Calculated properties

compound, space group, case, method, remark, result
hexagonal lanthana, -, "substitutional Ti impurity at the La site (Ti_La), net spin 1 μB at charge 0 and 0 μB at charge -1, in a metastable form at charge 0", DD-r2SCAN, the spin is unsure; a lower electronic state was found; the host also self-traps holes; such values missed their lab check, "Eem for hole capture at q = -1 (vertical, if radiative) 3.95 eV"
ordered Hf₀.₅Zr₀.₅O₂, Pc, "oxygen divacancy (V_O–V_O), on the O site with 2 Hf + 2 Zr neighbours at a mean 2.19 Å and the O site with 2 Hf + 2 Zr neighbours at a mean 2.19 Å, net spin 1 μB at charge +1 and 0 μB at charge 0, in a metastable form at charge +1", HSE, the host also self-traps holes; such energies were too low in their lab check, "Eem for hole capture at q = 0 (vertical, if radiative) 3.12 eV; vertical photoionization energy for hole emission from charge state +1 4.68 eV"
α-aluminum oxide, -, "substitutional Mg impurity at the Al site (Mg_Al), net spin 1 μB at charge 0 and 0 μB at charge -1", r²SCAN, depends on the cell's size; such energies were too low in their lab check, vertical emission energy for radiative electron capture at charge state 0 6.50 eV; vertical photoionization energy for hole emission from charge state 0 0.65 eV
monoclinic hafnia, P2₁/c, "vacancy-S pair (V_O–S_O), on the O site with 3 Hf neighbours at a mean 2.08 Å and the O site with 3 Hf neighbours at a mean 2.08 Å, net spin 0 μB at charge 0 and 1 μB at charge -1, in a metastable form at charge 0", HISS, one charge is never the lowest (negative U); the host also self-traps holes; such values missed their lab check, "Eem for hole capture at q = -1 (vertical, if radiative) 5.11 eV"
cadmium telluride, -, "substitutional Ti impurity at the Cd site (Ti_Cd), net spin 1 μB at charge +1 and 2 μB at charge 0", HSE, such energies were too low in their lab check, "vertical emission energy for radiative electron capture at charge state +1 0.53 eV; vertical absorption energy for exciting an electron from the defect at charge 0 to the conduction band 1.05 eV; Eem for hole capture at q = 0 (vertical, if radiative) 0.47 eV; vertical photoionization energy for hole emission from charge state +1 0.98 eV"
IGZO, P2/m, "H-N pair (Hᵢ–N_O), with its cations ordered, on the O site with 2 Ga + 2 Zn neighbours at a mean 2.03 Å, net spin 1 μB at charge +3 and 0 μB at charge +2, in a metastable form at charge +2", r²SCAN, one charge is never the lowest (negative U); the pair isn't bound at some charges; one charge would lose its carrier to a band; such energies were too low in their lab check, vertical emission energy for radiative electron capture at charge state +3 0.47 eV; vertical photoionization energy for hole emission from charge state +3 1.32 eV
aluminum nitride, -, "H-Sc pair (Hᵢ–Sc_Al), net spin 0 μB at charge +1 and 1 μB at charge 0, in a metastable form at charge +1", DD-r2SCAN, one charge is never the lowest (negative U); such values missed their lab check, "vertical emission energy for radiative electron capture at charge state +1 0.80 eV; vertical absorption energy for exciting an electron from the defect at charge 0 to the conduction band 6.10 eV; Eem for hole capture at q = 0 (vertical, if radiative) 0.54 eV; vertical photoionization energy for hole emission from charge state +1 5.84 eV"
4H-SiC, P63mc, "interstitial Ru, net spin 0 μB at charge 0 and 1 μB at charge -1", r²SCAN, one charge is never the lowest (negative U); such energies were too low in their lab check, "vertical emission energy for radiative electron capture at charge state 0 0.13 eV; vertical absorption energy for exciting an electron from the defect at charge -1 to the conduction band 1.32 eV; Eem for hole capture at q = -1 (vertical, if radiative) 1.28 eV; vertical photoionization energy for hole emission from charge state 0 2.48 eV"
magnesium oxide, -, "substitutional Co impurity at the Mg site (Co_Mg), net spin 1 μB at charge +2 and 0 μB at charge +1", DD-r2SCAN, the spin is unsure; a lower electronic state was found; such values missed their lab check, "vertical emission energy for radiative electron capture at charge state +2 6.47 eV; vertical absorption energy for exciting an electron from the defect at charge +1 to the conduction band 8.37 eV; Eem for hole capture at q = +1 (vertical, if radiative) 0.25 eV; vertical photoionization energy for hole emission from charge state +2 2.15 eV"
β-gallium(III) oxide, C2/m, "H-vacancy pair (Hᵢ–V_Ga), on the Ga site with 4 O neighbours at a mean 1.84 Å, net spin 2 μB at charge 0 and 1 μB at charge -1, in a metastable form at charge 0", r²SCAN, one charge is never the lowest (negative U); the spin is unsure; such energies were too low in their lab check, vertical emission energy for radiative electron capture at charge state 0 1.62 eV
β-silicon nitride, P6₃/m, "P-P pair (P_Si–P_Si), net spin 1 μB at charge +1 and 0 μB at charge 0, in a metastable form at charge 0", r²SCAN, one charge is never the lowest (negative U); such energies were too low in their lab check, "vertical emission energy for radiative electron capture at charge state +1 1.12 eV; vertical absorption energy for exciting an electron from the defect at charge 0 to the conduction band 3.91 eV; Eem for hole capture at q = 0 (vertical, if radiative) 1.08 eV; vertical photoionization energy for hole emission from charge state +1 3.87 eV"
rutile titanium dioxide, P4₂/mnm, "substitutional Cr impurity at the Ti site (Cr_Ti), net spin 1 μB at charge +1 and 2 μB at charge 0", HSE, depends on the cell's size; such energies were too low in their lab check, vertical emission energy for radiative electron capture at charge state +1 1.55 eV
α-quartz silica, -, "H-C pair (Hᵢ–C_Si), net spin 0 μB at charge +1 and 1 μB at charge 0, in a metastable form at charge +1", r²SCAN, it has rearranged away from the named sites; one charge is never the lowest (negative U); such energies were too low in their lab check, "vertical emission energy for radiative electron capture at charge state +1 0.60 eV; vertical absorption energy for exciting an electron from the defect at charge 0 to the conduction band 5.27 eV; Eem for hole capture at q = 0 (vertical, if radiative) 1.34 eV; vertical photoionization energy for hole emission from charge state +1 6.01 eV"
wurtzite GaN, P63mc, "Ca on Ga's site next to a vacancy of Ga, net spin 2 μB at charge +2 and 1 μB at charge +1", DD-r2SCAN, the same atoms are lower as another defect; such values missed their lab check, vertical emission energy for radiative electron capture at charge state +2 2.29 eV; vertical photoionization energy for hole emission from charge state +2 1.40 eV
zinc-blende Si₀.₅Ge₀.₅, -, "O-vacancy pair (Oᵢ–V_Ge), an ordered alloy, net spin 1 μB at charge -1 and 0 μB at charge -2", HSE, the same atoms are lower as another defect; such energies were too low in their lab check, "vertical emission energy for radiative electron capture at charge state -1 0.12 eV; vertical absorption energy for exciting an electron from the defect at charge -2 to the conduction band 0.42 eV; Eem for hole capture at q = -2 (vertical, if radiative) 0.67 eV; vertical photoionization energy for hole emission from charge state -1 0.98 eV"
silicon, -, "O-In pair (Oᵢ–In_Si), net spin 1 μB at charge 0 and 0 μB at charge -1", HSE, the pair isn't bound at some charges; such energies were too low in their lab check, vertical emission energy for radiative electron capture at charge state 0 0.43 eV; vertical photoionization energy for hole emission from charge state 0 0.71 eV